{"compound": "amorphous SiO₂ with 4.1 OH/nm²", "system": "band of the antisymmetric Si-O stretch of O bonded to two Si (one mode per cell) at the reacting site after the step O-H* + SiMe3(NC4H8) → O-SiMe2(NC4H8)* + CH4, slab model with a cell area of 1.5 nm²", "method": "rev-vdW-DF2", "remark": "one small patch, and a learned potential made the glass; the product may have lower forms", "average interatomic distance in the bonds that stretch [Å]": 1.631}